Calculated properties

## Zn3Si2O7 (C2221, #20)
r2SCAN meta-GGA results
net spin moment: 0.00 Bohr magnetons per atom

## VIn2Zn3O8F (Cmc21, #36)
HSE06 hybrid DFT results
net spin moment: 0.00 Bohr magnetons per atom

## BiNdTeO6 (P212121, #19)
r2SCAN meta-GGA results
remark: 4f moments left out
net spin moment: 0.00 Bohr magnetons per atom

## zircon-type titanium orthosilicate
r2SCAN+U results
net spin moment: 0.00 Bohr magnetons per atom